[GGA-PBEsol] In2AlSb2As [Imm2]: cell length a = 4.403 angstrom, unit-cell parameter b = 13.28 angstrom, c lattice constant = 6.217 angstrom, crystal density = 5.255 g/cm³, mean nearest-neighbor separation = 2.612 angstrom, closest atom–atom distance = 2.538 angstrom
[SevenNet-l3i5 (machine-learned potential)] ScYO3 [R3c]: atomic volume = 13.2 Å³/atom
[revPBE] Co, thin (111)-oriented layer, about 8 Å thick, with Ag for the outermost Co: DOS near EF (about ±0.2 eV) = 0.428 states/eV per atom, DOS spin polarization near EF = -31.54 %, largest on-site spin moment = 1.691 μ_B
[PET-MAD-S 1.6 (machine-learned potential)] Li4BaP2 [I41/amd]: atomic volume = 25.2 Å³/atom
[optB86b-vdW] Ga2Al2GeO8 [Cm], neutral O-site vacancy (V_O) (site 4 of 8), 26-atom cell: calculated largest eigenvalue gap in the neighborhood of the Fermi level = 2.901 eV, calculated E_LUMO − E_HOMO = 2.901 eV
[SCAN] NaLaHfSnO6 [I-4] (remark: doubtful): electron effective mass m* = 0.72 m_e
[PBE0] Ge2Si5C [I-4]: calculated largest eigenvalue gap in the neighborhood of the Fermi level = 1.591 eV, calculated E_LUMO − E_HOMO = 1.591 eV
[GGA-PBEsol] Ba2RuTaO6 [P4/mmm]: atomic volume = 13.1 Å³/atom
[HSE06@PBE] AlBN2(11-20) surface [P3m1], 5.7 Å film: CBM depth below vacuum = 2.40 eV
[r²SCAN] ZnPb(110) surface [Pm-3m], 12.9 Å film: DOS near EF (about ±0.2 eV) = 0.508 states/eV per atom
[GGA-PBEsol] NiRu(110) surface [P4/mmm], 7.2 Å film: workfunction = 5.09 eV
[GGA-PBEsol] TiAlN2 [P3m1], (11-20) surface, 7.9 Å film: calculated E_gap = 0.00 eV
[MACE-MPA-0+D3(BJ) (machine-learned potential)] In2AlGaO6 [Cm]: VRH shear modulus G = 59.43 GPa, polycrystalline Young's modulus (Hill) = 155.9 GPa, highest Gamma-point phonon wavenumber of the calculated cell = 739.1 1/cm, E_mix (ref. InGaO3 and InAlO3, both C2/m) = 6.554 meV/atom, Poisson's ratio (Hill) = 0.312, longitudinal sound velocity vl (polycrystalline) = 6.168 km/s
[RPBE] Zn6S5Se [P3m1], Br substituting for S (site 4 of 5), 1 in 15 (remark: doubtful: it includes the strain energy of another functional's geometry): energy of substitution = 1.71 eV
[GGA-PBEsol] 2H-AlP, Ge on the P site (Ge_P), 1 in 18: cell length a = 3.867 angstrom, c lattice constant = 6.397 angstrom, average of the 4 shortest interatomic distances from the doping site = 2.449 angstrom, ΔV_atom/V_atom = 0.852 %
[GGA-PBE] Be3Cu [C2/m], neutral Be-site vacancy (V_Be) (site 2 of 3), 24-atom cell, Cu-rich (remark: doubtful: it includes the strain energy of another functional's geometry): defect formation energy = 0.58 eV
[PET-OMat-S (machine-learned potential)] GaAl2As3 [P3m1], (11-20) surface, 6.0 Å film: surface energy = 0.69 J/m²
[LDA] NiPS3 [C2/m], neutral C interstitial defect (C_i), 30-atom cell: total magnetic moment per cell = 0.025 μ_B, largest on-site spin moment = 0.932 μ_B
[GGA-PBE] fluorite-type PtAl2(111) surface [Fm-3m], 6.8 Å film: DOS near EF (about ±0.2 eV) = 0.465 states/eV per atom
[GGA-PBE] NaSbSSe(11-20) surface [R3m], 4.1 Å film: ionisation energy = 4.72 eV
[PBE+D3(BJ)] NbWS4 [P-6m2], P on the S site (P_S) (next to 3 W), 1 in 16: energy of substitution = 1.84 eV
[PW91] zinc-blende SiGe(110) surface, 5.9 Å film, hydrogen-capped: ionisation energy = 4.77 eV
[GGA-PBEsol] Al2PAs [R3m], neutral antisite Al on the As sublattice (Al_As), under +1.2% of biaxial strain in the (0001) plane ({111} on the underlying cubic axes), 28-atom cell: mean radial shift ⟨Δr⟩ of the defect's first neighbours (negative if inward) = 0.100 angstrom, largest host-atom relaxation distance = 0.124 angstrom
[Stillinger-Weber (force field)] Cd2HgS2Te [P3m1]: single-crystal elastic constant C44 = 24.93 GPa, Poisson's ratio (Hill) = 0.289, longitudinal sound velocity vl (polycrystalline) = 3.759 km/s, polycrystalline shear wave velocity = 2.047 km/s, Debye characteristic temperature from elastic data = 225.3 K